Calculated properties

Calculations on EuAu3(CN)6·3H2O (No. 193) with r2SCAN+rVV10 yield a shear modulus of 11.0 GPa, a modulus of elasticity of 30.3 GPa, a ν of 0.38, a calculated density of 4.86 g/cm3, a K of 29.4 GPa and an elastic anisotropy index Aᵁ of 9.5. With r2SCAN+U, we obtain for BiMnO3 (Pnma) a Curie temperature T_C of 246 K, a magnetic transition temperature (MFA) of 347 K, a Weiss temperature θ_W of 347 K, an energy width of the spin-wave spectrum of 90 meV, a spin wave stiffness D of 113 meV Å² and an exchange stiffness of 3.0 pJ/m. Experiment gives BiMnO3 (monoclinic distorted perovskite) a Curie temperature of 103 K (saturation magnetisation) and a Curie-Weiss temperature of 130 K (magnetic susceptibility). With r2SCAN, we obtain for Bi1 Nb6 Ta1 (No. 200) a formation enthalpy of -0.05 eV atom⁻¹. Calculations on LaPt2Si3 (I4/mmm) with r2SCAN yield a ratio of absorption cross-section to particle volume for a small sphere suspended in water at wavelengths of 400 to 700 nm of 14 μm²/μm³ and a ratio of absorption cross-section to particle volume for a small sphere suspended in water at wavelengths of 700 to 1350 nm of 8.4 μm²/μm³. With r2SCAN, we obtain for Li5Cu4P6 (Immm) a product of resistivity and electron mean free path along the least favourable axis of 24.2 ×10⁻¹⁶ Ω m². With r2SCAN, we obtain for Nb1 Ti2 Zr1 (No. 51) a R at λ = 450 nm of 54 %, a R at λ = 550 nm of 58 %, a R at λ = 633 nm of 62 % and a R at λ = 650 nm of 62 %. Calculations on La2 Pd2 Si1 (No. 71) with r2SCAN yield a minimum palladium–silicon bond distance d_min of 2.69 angstrom and a minimum lanthanum–palladium bond distance d_min of 2.98 angstrom. With r2SCAN+rVV10, we obtain for P3 Sb1 Sr6 (No. 11) a bulk modulus of 38 GPa. With r2SCAN, we obtain for Cu6 K1 P2 (No. 123) a real permittivity ε′ at 633 nm of 2.0 and an ε_2 at 633 nm of 10. With r2SCAN+rVV10, we obtain for Br8 Li1 Pu2 Rb1 (No. 10) a computed band gap of 0.90 eV. Calculations on Ca1 Pd5 Si2 Y1 (No. 123) with r2SCAN yield a single-crystal elastic constant C11 of 159 GPa, a single-crystal elastic constant C12 of 92.5 GPa, a single-crystal elastic constant C13 of 104 GPa, a single-crystal elastic constant C33 of 170 GPa, a single-crystal elastic constant C44 of 65.5 GPa and a single-crystal elastic constant C66 of 47.3 GPa. With r2SCAN, we obtain for Cr1 Pt12 Y3 (No. 123) a log-log slope of magnetic moment versus volume of 0.62 and a K of 194 GPa. With r2SCAN+rVV10, we obtain for As2 K2 Ni1 (No. 63) an energy offset between the first and second valence bands of 0.61 eV. Calculations on Cr4 Hf1 Ti1 (No. 216) with r2SCAN yield a V_zz(Hf) of 0.00 ×10²¹ V/m², a V_zz(Ti) of 0.00 ×10²¹ V/m², a V_zz(Cr) of -0.73 ×10²¹ V/m², a (V_xx − V_yy)/V_zz at the Cr site of 0.00, a magnitude of C_Q(Cr) of 2.66 MHz and a highest pure quadrupole resonance frequency of chromium of 1.33 MHz. Calculations on Ni2 O7 Sc2 (No. 227) with HSE06 yield a computed band gap of 2.00 eV. Calculations on Bi4 In15 Mg1 (No. 123) with r2SCAN+rVV10 yield an average volume per atom of 27.2 Å³/atom.